## interstitial S atom beneath the NiSi₂(111) surface with Si termination, S: 2.0 at./nm², strongest-binding site ≤ 2.58 Å deep
RPBE on rescaled rev-vdW-DF2 geometries results
remark: the same calculation in rev-vdW-DF2 missed its lab check on pure metals; a host atom moved far off its site; metastable, as a structure with a displaced host atom lies lower
E_abs (S reference: H₂S(g) − H₂(g), exothermic if < 0): 3.25 eV
relative energy vs. surface S: 3.80 eV

## atomic sulfur occupying a subsurface interstice of silicon/titanium-terminated TiSi(210), axes b < c < a, 1.0 S atoms/nm², most stable site up to 2.15 Å deep
RPBE on rescaled rev-vdW-DF2 geometries results
remark: the same calculation in rev-vdW-DF2 missed its lab check on pure metals; metastable, as a structure with a displaced host atom lies over 1 eV lower
E_abs (S reference: H₂S(g) − H₂(g), exothermic if < 0): 2.17 eV
relative energy vs. surface S: 3.74 eV

## subsurface oxygen occupying an interstitial position in Ru(101̄1), O areal density 1.5 nm⁻², energetically preferred site between 2.15 and 4.3 Å deep
r2SCAN+rVV10 on rescaled rev-vdW-DF2 geometries results
remark: the same calculation in rev-vdW-DF2 missed its lab check on pure metals
E_abs (O reference: H₂O(g) − H₂(g), exothermic if < 0): 3.40 eV
relative energy vs. surface O: 4.10 eV

## subsurface hydrogen occupying an interstitial position in Rh(100), H areal density 1.7 nm⁻², energetically preferred site between 2.15 and 4.3 Å deep
BEEF-vdW on rescaled rev-vdW-DF2 geometries results
E_abs(H) vs. ½ H₂(g) (exothermic if < 0): 0.44 eV

## atomic boron occupying a subsurface interstice of aluminum/ruthenium-terminated RuAl(110), B: 1.3 at./nm², strongest-binding site ≤ 2.15 Å deep
BEEF-vdW on rescaled rev-vdW-DF2 geometries results
remark: the same calculation in rev-vdW-DF2 missed its lab check on pure metals
E_abs = E(host + B) − E(host) − [E(BH₃, gas) − 3/2 E(H₂, gas)]: -0.52 eV
relative energy vs. surface B: 0.51 eV